Calculated properties

At the optB88-vdW//rev-vdW-DF2 level, NH3 adsorbed on the Al-terminated NiAl(100) surface (remark: the same calculation in rev-vdW-DF2 missed its lab check on binding energies) shows a harmonic free energy of adsorption at 10 Pa (200 °C) of -0.18 eV, a harmonic free energy of adsorption at 10 Pa (300 °C) of 0.04 eV and a harmonic free energy of adsorption at 10 Pa (400 °C) of 0.26 eV.

According to HSE06 on r2SCAN geometries, interstitial Ir in amorphous Al2SiO5 (charge state +3, EF at midgap, averaged over the lowest-energy site of each cell) (remark: not checked against measurements; a learned potential made the glass) has a solution energy (against a free Ir atom) of -0.58 eV.

According to transition-state theory on rev-vdW-DF2 with r2SCAN+rVV10's prefactor, a Sn monomer on the bare WC(0001) surface with W termination (remark: the same calculation in r2SCAN+rVV10 missed its lab check on barriers) has a rate per path of hopping in the easiest direction (25 °C) of 4.7e+07 s⁻¹, a rate per path of hopping in the easiest direction (100 °C) of 3.6e+08 s⁻¹, a rate per path of hopping in the easiest direction (250 °C) of 3.6e+09 s⁻¹ and a rate per path of hopping in the easiest direction (400 °C) of 1.3e+10 s⁻¹.

At the r2SCAN on r2SCAN+rVV10 geometries level, an F atom (bonded to C, and to Zr of the surface; F-C 1.49 Å, F-surface Zr 2.51 Å) of intact adsorbed hexafluorobutadiene on bare monoclinic ZrO2(-111) (coverage 0.75 per nm²) (remark: at best metastable, as a reacted form is lower) shows a Bader charge of F (ground state) of -0.66 e, a Bader charge of F (with the core hole, counting its charge) of 0.01 e and an adsorbate's gain of Bader electrons with the core hole (which overstates the charge transfer) of 0.21.

At the r2SCAN ΔSCF level, Si on Hf's site next to Y on Hf's site in monoclinic HfO2 (P21/c) (charge -1, atom: O with 1 Si at 1.64 Å, 1 Hf at 2.22 Å and 1 Y at 2.33 Å, 1.6 Å from the defect) (remark: such values missed their lab check) shows a core-level O 1s binding-energy shift (relative to the same site in the perfect crystal) of 0.42 eV, a core-level O 1s binding-energy shift (relative to the mean over O's sites in the perfect crystal) of 0.18 eV, an initial-state part of the O 1s shift (relative to the same site in the perfect crystal) of 0.03 eV and a final-state (screening) part of the O 1s shift (relative to the same site in the perfect crystal) of 0.39 eV.

According to binary-encounter-Bethe (BEB) theory on Hartree-Fock orbitals with an ωB97M-V threshold, gaseous IrI(CO)2 (name: dicarbonyliodoiridium) (remark: not checked against measurements) has a total electron-impact ionization cross section at 10 eV of 0.188 Å² and a total electron-impact ionization cross section at 12 eV of 1.22 Å².

According to rev-vdW-DF2, the band of the symmetric N-C stretch of CH3 bonded to N (4 modes per cell) at the reacting site after the step Hf(NMe2)4 → Hf(NMe2)3* + NMe2* on bare GaN(10-10) (1.0 nm² cell) (remark: the product may have lower forms) has a mean length of the stretching bonds of 1.471 Å.

At the r2SCAN on r2SCAN+rVV10 geometries level, one CH4 molecule in amorphous As2Se3 (at one cell's bottleneck, centred 2.43 Å from the nearest atom of the undisturbed glass, closest contact H to Se 2.44 Å) (remark: not checked against measurements; a learned potential made the glass; a lower path may be missing) shows a barrier to permeation (highest point of the easiest path through the glass, relative to the free gas) of 1.04 eV and a barrier to diffusion (highest point of the easiest path through the glass, relative to the lowest site) of 0.97 eV.

At the r2SCAN+rVV10 with HSE06 band edges level, substitutional tin on the arsenic site (SnAs) in cubic Al4Sb3As (#215) (ordered alloy, under the most favorable growth conditions for the defect, Δμ_Sn = 0 eV and Δμ_As = -1.22 eV relative to the elemental phases) (remark: not checked against measurements) shows a formation energy with Fermi level at valence band top (charge 0) of 0.84 eV, a formation energy with Fermi level at valence band top (charge -1) of 1.25 eV and a formation energy with Fermi level in mid gap of 0.53 eV.

According to PBEsol on r2SCAN geometries, substitutional germanium on the niobium site (GeNb) in hexagonal NbN (#187) (remark: not checked against measurements) has a solution energy (against bulk Ge and bulk Nb) of 4.37 eV.

At the CCSD(T)//ωB97X-D3(BJ) level, the gas-phase ligand exchange TaH3I2 + AlH3 → TaH4I + AlH2I (remark: not checked against measurements) shows a reaction enthalpy at 298 K of 54.3 kJ/mol.

At the DD-RSH-CAM level, substitutional strontium on the germanium site (SrGe) in hexagonal GeO2 (remark: this charge state isn't settled) shows a distance from the Sr atom to its nearest neighbour, O (charge +4) of 2.49 Å, a displacement of the Sr atom from the lattice site (charge +4) of 1.82 Å, a distance from the Sr atom to its nearest neighbour, O (charge +3) of 2.30 Å, a displacement of the Sr atom from the lattice site (charge +3) of 1.16 Å, a distance from the Sr atom to its nearest neighbour, O (charge 0) of 2.42 Å and a displacement of the Sr atom from the lattice site (charge 0) of 1.44 Å.

According to DFT (r2SCAN), an In atom (bonded to 6 O; 3.48 Å from the defect) at an O vacancy (charge +2; the missing O was bonded to 2 In and 1 Ga; nearest metals In at 2.0 Å, In at 2.1 Å, Ga at 2.4 Å, In at 2.9 Å and Ga at 3.4 Å) in In-Ga-O in the amorphous phase (In:Ga at. ratio 2:1) (remark: not checked against measurements; a learned potential made the glass; includes a lasting rearrangement of the glass; without the cell's charged background, about 0.2 eV higher per unit of positive charge; with the core hole its sign may differ) has an initial-state In 1s binding-energy shift (relative to its element's mean in the defect-free film) of -0.36 eV and an initial-state In 1s binding-energy shift (relative to the same atom without the defect) of -0.32 eV.

At the DFT (r2SCAN) level, an O atom (bonded to 1 In and 3 Zn; 3.47 Å from the defect) at an O vacancy (charge 0; the missing O was bonded to 4 Zn; nearest metals Zn at 1.6 Å, Zn at 1.8 Å, Zn at 1.9 Å, Zn at 2.1 Å and Zn at 3.5 Å) in In-Zn-O in the amorphous phase (In:Zn at. ratio 1:3) (remark: such values missed their lab check; a learned potential made the glass) shows a quadrupole coupling C_Q of ¹⁷O of -1.78 MHz and a field-gradient asymmetry η of 0.67.

According to r2SCAN with HSE06 band edges, substitutional rhodium on the aluminum site (RhAl) in luzonite Ga3AlAs4 (alloy with ordered site occupancies) (remark: a charge may not be stable) has a highest stable charge of 2 e and a lowest stable charge of -2 e.

At the hybrid DFT (HSE06) level, a Ga dangling-bond site backed by three N and substituted with Ge, near the interface of Si3N4 on the polar orientations of GaN (0.6 Å deep in GaN, interface 1, Ga-face (0001) GaN/Si3N4) (remark: one site in one model) shows a net spin moment (charge state 0) of 0.00 μB, a length of the Ge atom's shortest bond, to N (charge state 0) of 1.997 Å and an intrinsic atomic orbital (IAO) charge of the Ge atom (charge state 0) of 0.62 e.

At the rev-vdW-DF2 level, O/WSi2(112) (tetragonal, Si termination, F precoverage 9.6 nm⁻²) (slab area 1.24 × 10⁻¹⁴ cm² per cell) (remark: the surface itself rearranges; may include a further rebuilding of the surface) shows a shortest bond from adsorbate O to surface Si of 1.68 Å.

According to TASK, gallium on the aluminum site near the Al2O3/Al0.25Ga0.75N(0001) interface (0.9 Å into amorphous Al2O3 from interface 2 (N face, (000-1), of Al0.25Ga0.75N), site bonded to 1 N + 3 O) (remark: one site in one model; shallow levels aren't counted) has a stable charge across the gap of Al0.25Ga0.75N of 0.00 e.

At the transition-state theory with Eckart tunneling on CCSD(T)//ωB97X-D3(BJ) level, the homogeneous gas-phase protolytic reaction between WO(NH2)2F2 and NH3 producing WO(NH2)3F and HF (remark: the same calculation in ωB97M-V missed its lab check on rates; its basis overbinds saddles with such heavy atoms, so the barrier is probably too low) shows a log10 of the rate constant in cm³ molecule⁻¹ s⁻¹ (100 °C, high-pressure limit) of -19.1, a log10 of the rate constant in cm³ molecule⁻¹ s⁻¹ (200 °C, high-pressure limit) of -17.9, a log10 of the rate constant in cm³ molecule⁻¹ s⁻¹ (300 °C, high-pressure limit) of -17.1 and a log10 of the rate constant in cm³ molecule⁻¹ s⁻¹ (400 °C, high-pressure limit) of -16.5.

According to harmonic transition-state theory on RPBE//rev-vdW-DF2, the reaction HCOOH* → HCO* + OH* on Rh(111) precovered with 2.5 Me-amd per nm² (1.57 nm² cell, Me-amd: N,N'-dimethylacetamidinate) (remark: the barrier may be too high, as the path starts above the reactants' lowest state; any barrier to entering the layer is left out) has a log10 of the reaction probability per collision from the gas (300 °C, if the layer doesn't block it) of -12.9.

According to rev-vdW-DF2, adsorbed NO on Ru(0001) bearing 1.3 preadsorbed 2,4-dimethylpentadienyl (dmpd) groups per nm² (1.59 nm² cell, dmpd: 2,4-dimethylpentadienyl) has a net Bader charge on the adsorbate of -0.73 e, a work function change on adsorption of 0.18 eV and a highest harmonic wavenumber of the adsorbate of 1356 cm-1.

According to HSE06 on r2SCAN geometries, a Ga atom (with a share of the trapped electrons; neighbours O at 1.89, 1.92 and 1.96 Å; nearest metal Ga at 2.63 Å; 1.49 Å from the defect) at an O vacancy (charge 0; the missing O was bonded to 2 Ga and 1 Zn; nearest metals Ga at 1.5 Å, Ga at 1.6 Å, Zn at 2.3 Å, Zn at 3.3 Å and Ga at 3.6 Å) in Ga-Zn-O in the amorphous phase (Ga:Zn at. ratio 1:1) (remark: such values missed their lab check; a learned potential made the glass) has a quadrupole coupling C_Q of ⁷¹Ga of -21.9 MHz and a field-gradient asymmetry η of 0.63.

According to rev-vdW-DF2, the band of the umbrella of CH3 bonded to O (3 modes per cell) at the reacting site before the step O-Hf(OMe)3* + H2O → O-Hf(OH)(OMe)2* + MeOH (earlier: Hf(OMe)4 monomer binds at O-H and loses OMe as MeOH) on α-cristobalite SiO2(101) with 4.9 single silanols per nm² (1.6 nm² cell) (remark: not checked against measurements) has an infrared intensity (per cell, field normal to the surface) of 0.9 km/mol.

At the hybrid DFT (HSE06) level, Pd on Ge's site in zinc-blende GeSi (F-43m) (remark: unreliable, as a larger cell changes the relaxation energy greatly) shows a relaxation energy (hole capture at charge -1) of 0.18 eV.

According to RPBE on r2SCAN geometries, Os_i migration in orthorhombic Mo2C (#60) (cell edges ordered a < c < b) (remark: not checked against measurements) has a migration barrier (along [001]) of 0.55 eV, a migration barrier (in all three dimensions) of 1.31 eV and a solution energy at the highest saddle (against bulk Os) of 6.64 eV.

At the r2SCAN+rVV10 level, the reaction Al(CH3)3(g) → Al(CH3)2* + CH3* (dissociative adsorption) at neighbouring atoms of two dimers in one row (bare Si and bare Si) on H-terminated Si(001)-(2×1) except at the reaction site (slab model with a 2.36 nm² lateral cell) (remark: this method missed its lab check on barriers; no saddle was found) shows an activation barrier (from the start of the path) of 0.00 eV.

At the RPBE level, a single Pt adatom at an A step (with a square microfacet) of Ni(111) shows a distance to the nearest Ni atom (at the step's foot) of 2.50 Å, a Bader charge (at the step's foot) of -0.47 e and a magnitude of its Hirshfeld spin moment (at the step's foot) of 0.40 μB.

According to RPBE, ideal, defect-free fcc Cu (strained along the (221) normal at 0 K, transverse cell clamped, shear-free, in the smallest cell so no slip can occur) (remark: not checked against measurements) has an ideal tensile strength (the highest normal stress) of 17.5 GPa.

According to r2SCAN ΔSCF on r2SCAN+rVV10 geometries, a surface Al atom (bonded to 5 O, and to Cl of the adsorbate; 0.1 Å below the adsorbate-free surface's top heavy atom) beside reacted HCl (split into Cl (on Al) and H (on O)) on clean (1-102) face of Al2O3 in the alpha phase (at a coverage of 0.82/nm²) (remark: its lab check passed, but had no case like this; other products may be lower) has a core-level Al 2p3/2 binding-energy shift (relative to the substrate's own line) of 0.07 eV, an initial-state part of the Al 2p3/2 shift (relative to the substrate's own line) of -0.06 eV and a final-state (screening) part of the Al 2p3/2 shift (relative to the substrate's own line) of 0.13 eV.

According to DFT (r2SCAN), an O vacancy near the interface of amorphous SiO2 on β-Ga2O3(-201) (6.1 Å into the β-Ga2O3 from interface 1, total charge +2, reaction: H in the O vacancy + H on a nearby anion → the vacancy + H2) (remark: one path at one site in one model; not checked against measurements) has a forward barrier of 1.06 eV, a reverse barrier of 0.48 eV and a reaction energy (final less initial state) of 0.58 eV.

According to hybrid DFT (HSE06), a P vacancy near the interface of pseudomorphic In0.5Ga0.5As on InP(001) (5.2 Å into the InP from interface 1, at a site bonded to 4 In) (remark: one site in one model) has a net spin moment (charge state -1) of 0.00 μB and a shortest distance across the vacancy, In-In (charge state -1) of 3.07 Å.

According to ωB97M-V/SMD//B3LYP-D4, the aqueous cleavage of the Si-O bond of Si(OH)F2-OSi(OH)3 (a cluster model of SiO2) by two HF (3 further explicit waters, etchant at 1 mol/L, its parts already together, associative path) (remark: this method missed its lab check) has a gas-phase electronic part of the Gibbs energy barrier at 25 °C of -15.0 kJ/mol, a continuum solvation part of the Gibbs energy barrier at 25 °C of -24.3 kJ/mol, a zero-point part of the Gibbs energy barrier at 25 °C of 13.4 kJ/mol, a thermal enthalpy part of the Gibbs energy barrier at 25 °C of -2.8 kJ/mol and an entropic (-TΔS) part of the Gibbs energy barrier at 25 °C of 62.1 kJ/mol.